DFT results

An F atom (in F5Mo; bonded to Mo; one of 3 alike) of the adsorbed product of the step MoF6 → MoF5* + F* on clean (111) surface of iridium (areal coverage of 0.98 per square nanometer) was studied in PBEsol ΔSCF on r2SCAN+rVV10 geometries (remark: not checked against measurements; the product may have lower forms), where its chemical shift of the fluorine 1s binding energy relative to fluorine bonded to molybdenum in MoF6 vapour, corrected by adding the work function of the adsorbate-free surface equals -3.71 eV.
Within HSE06 ΔSCF on r2SCAN+rVV10 geometries, an F atom (bonded to Si) of intact adsorbed SiF4 on non-crystalline Al2O3 carrying 7.2 fluorine atoms per nm² of surface (areal coverage of 0.90 per square nanometer) (remark: not checked against measurements; one small patch, and a learned potential made the glass; the surface is metastable, as it has a lower form; at best metastable, as a reacted form is lower; a bond of the surface opens) is found to have a F 1s core-level shift with respect to Si-bound F in gaseous SiF4 of -1.26 eV.
An F atom (in F5W; bonded to W) of the adsorbed product of the step WF6 → WF5* + F* on clean (110) surface of tungsten (areal coverage of 0.88 per square nanometer) was studied in RPBE ΔSCF on r2SCAN+rVV10 geometries (remark: not checked against measurements; the product may have lower forms), where its chemical shift of the fluorine 1s binding energy relative to fluorine bonded to tungsten in WF6 vapour, corrected by adding the work function of the adsorbate-free surface equals -5.30 eV.
B on Ga's site next to F on N's site in wurtzite GaN [P63mc] (charge +2, atom: F with 3 Ga at 2.08 to 2.13 Å, part of the defect) was studied in HSE06 ΔSCF on r2SCAN geometries (remark: such values missed their lab check, which had only other elements), where its F 1s BE shift referenced to the fluorine-on-nitrogen defect with charge +2 equals -0.29 eV.